Q: What does r2SCAN meta-GGA give for anti-K2NiF4-type Ca4Bi2O?
A: The volume is 26.4 Å3/atom.